## the gas-phase ion-pair formation e⁻ + HCNH → HCN⁺ + H⁻ + e⁻, parent molecule: iminomethyl radical
PBE0-D3(BJ)//ωB97X-D3(BJ) results
remark: not checked against measurements
thermodynamic threshold energy at 0 K: 13.77 eV

## dissociative attachment of a free electron to GeH2I (gas phase, products GeH2⁻ and I)
PBE0-D3(BJ)//ωB97X-D3(BJ) results
remark: not checked against measurements
thermodynamic threshold energy at 0 K: 0.85 eV